{"compound": "Pd2Ag2Al", "space_group": "Fmmm, orthorhombic", "method": "r²SCAN-L", "DOS within ~0.4 eV of EF [states/eV per atom]": 0.282}
{"compound": "SrPb2SnO", "space_group": "P4/mmm, tetragonal", "method": "DFT-r2SCAN", "DOS within ~0.4 eV of EF [states/eV per atom]": 0.237, "Γ-point frequency of the computational cell's topmost phonon branch [cm⁻¹]": 330.9}